DFT results

revPBE gives W$_2$Re [Fmmm] a N(E$_F$) of 0.739 states/eV per atom and an average Fermi velocity of 7.074 10⁵ m/s.

PET-OMat-S+D3(BJ) (machine-learned potential) gives the (110) surface plane of zinc-blende GaP [F$\bar{4}$3m] (5.8 Å film) a surface energy σ of 1.1 J/m^2. Measurements on it find a surface energy of 1.9 J/m² (zinc-blende, (110) face).

GGA-PBEsol gives a (001)-cut slab of Al (about 10 Å thick, with Ag for the outermost Al) (remark: doubtful) a mean density of states in a window of roughly ±0.2 eV centred on E$_F$ of 0.468 states/eV per atom.

PBEsol+D3 predicts that the (010) surface plane of SnSiO$_4$ [P2$_1$/c] (6.8 Å film) (remark: doubtful: it includes the strain energy of another functional's geometry) has a surface energy σ of 1.5 J/m^2.

GGA-PBE gives the Ge$_{\mathrm{Pt}}^{0}$ defect (next to 2 Ge and 4 Si) in Pt$_2$GeSi [Pmma] (32-atom cell, from the pure elements) (remark: doubtful: it includes the strain energy of another functional's geometry) a defect formation enthalpy ΔH$_f$ of 3.8 eV.

LDA gives a neutral Sn vacancy (next to 1 C) in Sn3CGe2 [P3m1] (24-atom cell) (remark: doubtful) a mean density of states in a window of roughly ±0.4 eV centred on E$_F$ of 0.331 states/eV per atom.

SevenNet-0 (machine-learned potential) gives the (10$\bar{1}$0) surface plane of FePd [P6$_3$/mmc] (7.0 Å film) a surface energy σ of 1.5 J/m^2.

HSE06@PBE gives the (11$\bar{2}$0) surface plane of Ga$_2$PAs [P3m1] (3.9 Å film) an ionization potential of 6.1 eV.

GGA-PBEsol gives HfTaNb$_4$N$_6$ [Amm2] a lattice parameter a of 5.500 angstrom, a b-axis lattice constant of 2.982 angstrom and a c of 15.49 angstrom.

PW91 gives rock-salt LaSe a mean density of states in a window of roughly ±0.2 eV centred on E$_F$ of 0.654 states/eV per atom and an average Fermi velocity of 6.284 10⁵ m/s.

r²SCAN predicts that SnP [P$\bar{3}$m1] has a mean density of states in a window of roughly ±0.4 eV centred on E$_F$ of 0.172 states/eV per atom.

GGA-PBEsol predicts that the (010) surface of Hg6SeTe5 [Cm] (6.8 Å film) has a theoretical E$_{gap}$ of 0.8 eV.

GGA-PBEsol gives the (110) surface plane of B1 CsI (5.4 Å film) an ionization potential of 5.4 eV. In experiments on CsI (Pm-3m), the ionisation energy is 6.45 eV (photoelectric threshold).

MACE-MPA-0 (machine-learned potential) gives the Sn$_{\mathrm{Ge}}^{0}$ defect in Zn$_2$SnGeO$_6$ [R3] (40-atom cell, from the pure elements) a defect formation enthalpy ΔH$_f$ of 0.1 eV.

LDA predicts that the V$_{\mathrm{Si}}^{0}$ defect in beta-Si$_3$N$_4$ (28-atom cell) (remark: doubtful: the moment doesn't fit the electron count, so bands are partly filled on this k-mesh) has a net spin magnetic moment per cell of 3.711 μ_B and a highest spin moment of any atom of 0.961 μ_B.

LDA predicts that As substituting for Se in Cd3ZnTe2Se2 [Cmm2] (25% As) has a lattice parameter a of 8.601 angstrom, a b-axis lattice constant of 8.696 angstrom, a c of 6.077 angstrom, an average distance from the dopant site to its 4 nearest neighbors of 2.516 angstrom and a change in average atomic volume of -0.613 %.

HSEsol predicts that the (10$\bar{1}$0) surface plane of CaMgS$_2$ [R$\bar{3}$m] (5.6 Å film) has a CBM depth below vacuum of 2.3 eV.

GGA-PBE gives the (0001) surface plane of C40 TaSi$_2$ [P6$_2$22] (11.0 Å film) a mean nearest-neighbour (NN) spacing of 2.598 angstrom, a distance between the top and bottom atomic planes of the slab of 9.009 angstrom and a shortest interatomic distance of 2.544 angstrom.

r²SCAN gives a 2D sheet of BiSb$_3$Te$_6$ a CBM depth below vacuum of 4.2 eV.

GGA-PBEsol predicts that TiMoN$_2$ [P$\bar{3}$m1] has a mean density of states in a window of roughly ±0.2 eV centred on E$_F$ of 0.269 states/eV per atom, an average Fermi velocity of 3.680 10⁵ m/s, a VRH shear modulus G of 228.0 GPa, an E$_{Hill}$ of 557.6 GPa, a second-order elastic constant C$_{11}$ of 558.6 GPa and a second-order elastic constant C$_{12}$ of 199.5 GPa.

r2SCAN+D3(BJ) predicts that a sheet of WMoTe4 [Pmn21] (2 layers) has a mean nearest-neighbour (NN) spacing of 2.738 angstrom, a height difference Δz between the highest and lowest atoms of 11.26 angstrom and a mean interlayer spacing ⟨d⟩ of 7.135 angstrom.

GGA-PBE gives a (100)-cut slab of LiNiP (about 8 Å thick (on the ordered crystal's own axes), with Ga for the outermost Li) a mean nearest-neighbour (NN) spacing of 2.361 angstrom, a height difference Δz between the highest and lowest atoms of 5.894 angstrom and a d$_{NN}$ between a substituted site and the rest of the film of 2.665 angstrom.

GGA-PBEsol predicts that a (10$\bar{1}$0)-cut slab of Ti (about 11 Å thick) has an E$_{vac}$ − E$_F$ of 3.6 eV.

PBE+D3(BJ) predicts that a 2D sheet of 2H-LaBr$_2$ (1 layer) has an E$_{vac}$ − E$_F$ of 4.0 eV.